A (100)-oriented surface of polar orthorhombic zirconium(IV) oxide (5.3 Å film) was studied in PBEsol, where its mean NN distance equals 1.999 Å, its z_max − z_min of the slab's atomic positions equals 4.485 Å and its separation of the closest pair of atoms equals 1.994 Å.

Within PBE, the (010) surface of InGaAlAs3 [Imm2] (6.2 Å film) is found to have a mean NN distance of 2.520 Å, a z_max − z_min of the slab's atomic positions of 4.771 Å and a separation of the closest pair of atoms of 2.468 Å.

Within r2SCAN, a (110)-oriented surface of Ti2ZrCN2 [I4/mmm, no. 139] (8.8 Å film) is found to have a mean NN distance of 2.084 Å, a z_max − z_min of the slab's atomic positions of 6.869 Å and a separation of the closest pair of atoms of 1.969 Å.

A (110)-oriented surface of TiCu [P4/mmm, no. 123] (9.3 Å film) was studied in LDA, where its mean NN distance equals 2.558 Å, its z_max − z_min of the slab's atomic positions equals 7.420 Å and its separation of the closest pair of atoms equals 2.500 Å.

A sheet of TiSTe [P3m1] (3 layers) was studied in rVV10, where its mean NN distance equals 2.559 Å, its distance between the outermost atomic planes equals 15.79 Å and its average spacing between adjacent layers equals 6.332 Å.

Within PBEsol, a (11-20)-oriented surface of In3TeSeS [P3m1, no. 156] (8.3 Å film) is found to have a mean NN distance of 2.736 Å, a z_max − z_min of the slab's atomic positions of 6.805 Å and a separation of the closest pair of atoms of 2.552 Å.

A nanosheet of InSb3Se3Te3 [Pm, no. 6] (1 layer) was studied in PBE+D3(BJ), where its mean NN distance equals 2.840 Å, its distance between the outermost atomic planes equals 7.149 Å, its lattice parameter a equals 4.121 Å and its b lattice parameter equals 7.092 Å.

Within PBEsol, a (100)-oriented surface of PtNiSi2 [Pmn2_1, no. 31] (7.0 Å film) is found to have a mean NN distance of 2.302 Å, a z_max − z_min of the slab's atomic positions of 5.275 Å and a separation of the closest pair of atoms of 2.228 Å.

Within PBE, the (010) surface of AuCuSn8 [C222] (5.9 Å film) is found to have a mean NN distance of 2.765 Å, a z_max − z_min of the slab's atomic positions of 2.768 Å and a separation of the closest pair of atoms of 2.750 Å.

Within PBE+D3(BJ), a nanosheet of 4Ha-niobium(IV) selenide (3 layers) is found to have a mean NN distance of 2.595 Å, a distance between the outermost atomic planes of 15.74 Å and an average spacing between adjacent layers of 6.180 Å.

A (110)-oriented surface of half-Heusler NiMnSb [F-43m, no. 216] (8.4 Å film) was studied in PBE, where its mean NN distance equals 2.495 Å, its z_max − z_min of the slab's atomic positions equals 6.496 Å and its separation of the closest pair of atoms equals 2.399 Å.

The (001) surface of wolframite InTaO4 [P2/c] (10.3 Å film) was studied in r2SCAN, where its mean NN distance equals 1.937 Å, its z_max − z_min of the slab's atomic positions equals 9.470 Å and its separation of the closest pair of atoms equals 1.817 Å.

Within PBEsol, the (110) surface of Ba2YNbO6 [Fm-3m] (6.0 Å film) is found to have a mean NN distance of 2.101 Å, a z_max − z_min of the slab's atomic positions of 5.072 Å and a separation of the closest pair of atoms of 1.828 Å.

Within PBE, a (100)-oriented surface of LaSi (lanthanum monosilicide) [Cmcm, no. 63] (4.6 Å film) is found to have a mean NN distance of 2.664 Å, a z_max − z_min of the slab's atomic positions of 3.614 Å and a separation of the closest pair of atoms of 2.359 Å.

Within r2SCAN, a sheet of Ga8Se5Te3 is found to have a mean NN distance of 2.484 Å, a distance between the outermost atomic planes of 5.179 Å, a lattice parameter a of 3.898 Å, a b lattice parameter of 13.43 Å and an average distance from Te to its 3 nearest neighbors of 2.645 Å.

Within r2SCAN, a (110)-oriented surface of half-Heusler yttrium platinum antimonide (6.9 Å film) is found to have a mean NN distance of 2.763 Å, a z_max − z_min of the slab's atomic positions of 4.941 Å and a separation of the closest pair of atoms of 2.687 Å.

Within PBEsol, a (100)-oriented surface of CoNiAl2 [Pmma, no. 51] (4.0 Å film) is found to have a mean NN distance of 2.445 Å, a z_max − z_min of the slab's atomic positions of 2.335 Å and a separation of the closest pair of atoms of 2.430 Å.

A (100)-oriented surface of RbGaF4 [I-4m2, no. 119] (3.7 Å film) was studied in LDA, where its mean NN distance equals 2.033 Å, its z_max − z_min of the slab's atomic positions equals 2.326 Å and its separation of the closest pair of atoms equals 1.833 Å.

A nanosheet of ordered MoTe0.5S1.5 was studied in PBE, where its mean NN distance equals 2.464 Å, its distance between the outermost atomic planes equals 3.899 Å, its lattice parameter a equals 6.508 Å, its b lattice parameter equals 11.28 Å and its average distance from Te to its 3 nearest neighbors equals 2.722 Å.

Within PBE, the (110) surface of CuInAl [F-43m] (8.6 Å film) is found to have a mean NN distance of 2.621 Å, a z_max − z_min of the slab's atomic positions of 7.080 Å and a separation of the closest pair of atoms of 2.555 Å.

A (100)-oriented surface of PtNiGeSi [Pmn2_1, no. 31] (5.2 Å film) was studied in PBEsol, where its mean NN distance equals 2.319 Å, its z_max − z_min of the slab's atomic positions equals 3.559 Å and its separation of the closest pair of atoms equals 2.231 Å.

Within PBE+D3(BJ), a sheet of TaNbWSe4S2 [Cm] (2 layers) is found to have a mean NN distance of 2.491 Å, a distance between the outermost atomic planes of 9.743 Å and an average spacing between adjacent layers of 6.230 Å.

Within PBE, a (100)-oriented surface of Sc5AlN6 [C2/m, no. 12] (14.1 Å film) is found to have a mean NN distance of 2.135 Å, a z_max − z_min of the slab's atomic positions of 12.35 Å and a separation of the closest pair of atoms of 1.978 Å.

Within PBE+D3(BJ), a sheet of TiSnS4 [P2/m] (4 layers) is found to have a mean NN distance of 2.466 Å, a distance between the outermost atomic planes of 19.70 Å and an average spacing between adjacent layers of 5.597 Å.